Computed values

ZrO2 in P42/nmc, K on Zr's site by r2SCAN -> Q_Bader(K), q = -1 0.81 e, Q_Bader(K), q = -3 0.79 e